{"formula": "excess Re atom in non-crystalline Ti₄₂Si₈N₅₀", "case": "relaxed from the largest voids, mean over sites", "xc": "r2SCAN meta-GGA", "remark": "a learned potential made the glass", "electrons lost by Re at the lowest-barrier hop's transition state (Bader analysis) [e]": 0.27, "volume assigned to rhenium by Bader partitioning at the transition state of the lowest-activation-energy hop [Å³]": 18.7, "magnetic moment of Re at the saddle point of the lowest-barrier hop [μ_B]": 0, "first-neighbor distance of Re at the saddle of the hop with the lowest activation energy [angstrom]": 2.00}
{"formula": "W", "sg": "Pm-3n", "case": "Re at a substitutional site, the lowest of the inequivalent sites", "xc": "r2SCAN meta-GGA", "q_Bader(Re) [e]": -0.97, "μ(Re) [μ_B]": 0, "relaxation volume [Å³]": -1.5, "closest Re-W contact [angstrom]": 2.81}
{"formula": "TiTaN₂", "sg": "I4₁/amd", "case": "substitutional Re impurity at the Ti site, an ordered alloy", "xc": "r2SCAN meta-GGA", "q_Bader(Re) [e]": 1.13, "μ(Re) [μ_B]": 0, "relaxation volume [Å³]": 2.9, "closest Re-N contact [angstrom]": 2.15, "closest Re-Ta contact [angstrom]": 2.73}
{"formula": "Re substituted at the Cu position in non-crystalline Cu₅₀Ta₅₀", "case": "mean over sites", "xc": "r2SCAN meta-GGA", "remark": "a learned potential made the glass", "QTAIM charge of Re [e]": -0.99, "Bader volume of Re [Å³]": 18.2, "magnetic moment per Re atom [μ_B]": 0, "minimum interatomic distance to Re [angstrom]": 2.53}
{"formula": "one Re atom on free-standing monolayer 1T-HfS2 with one S vacancy in the upper face", "case": "where it lands from below", "xc": "r²SCAN+rVV10", "QTAIM charge of Re [e]": 0.02, "shortest rhenium–sulfur distance [angstrom]": 2.30, "shortest rhenium–hafnium distance [angstrom]": 2.77}
{"formula": "TaN", "sg": "P-6m2", "case": "interstitial Re", "xc": "r2SCAN meta-GGA", "q_Bader(Re) [e]": -0.24, "μ(Re) [μ_B]": 0, "relaxation volume [Å³]": 26.1, "closest Re-N contact [angstrom]": 1.84, "closest Re-Ta contact [angstrom]": 2.36}